Calculated properties

rhombohedral TlSbF6 (R-3), at the lattice parameters of TlUF6
functional: r2SCAN meta-GGA
harmonic average of the effective mass of holes over crystal directions: 3.366 m_0

trigonal Al2H2FBr3 (P3m1)
functional: DFT-LDA
harmonic average of the effective mass of holes over crystal directions: 1.429 m_0

NaSeO4 (P-1)
functional: DFT (PBEsol)
remark: doubtful
harmonic average of the effective mass of holes over crystal directions: 7.602 m_0

tetragonal Y5AgSe8 (I-4)
functional: DFT (PBEsol)
remark: doubtful
harmonic average of the effective mass of holes over crystal directions: 1.840 m_0